Task: estimate the HSE06 hybrid DFT result for the Ca-Fe pair (Ca_Ga–Fe_Ga) in GaN (charge +1, spin 5/2, about Cs symmetry, nucleus: Ga with 4 N at 1.92 to 1.97 Å, 6.24 Å from the atom with the most spin, mean of 2 alike) (remark: the ground state is unsure).
Answer: ⁶⁹Ga quadrupolar coupling constant CQ 23.4 MHz, quadrupolar asymmetry parameter ηQ 0.06, net unpaired spin inside the atomic Voronoi polyhedron -0.008 electrons, s contribution to the site's PAW-sphere spin magnetisation -0.005 electrons, p contribution to the site's PAW-sphere spin magnetisation -0.011 electrons and atomic d spin population ρd (PAW sphere) 0.008 electrons

Q: What does PBEsol on HSE06 geometries give for the Ca-Cl pair (Ca_Ga–Cl_O) in beta-Ga2O3 (space group C2/m) (charge +1, spin 1/2, on the O site with 3 Ga at a mean 1.91 Å and the Ga site with 6 O at a mean 2.00 Å, about C1 symmetry, nucleus: Ga with 4 O at 1.81 to 1.91 Å, 1.91 Å from the atom with the most spin)?
A: The ⁶⁹Ga quadrupolar coupling constant CQ is 23.3 MHz and the net unpaired spin inside the atomic Voronoi polyhedron is -0.003 electrons.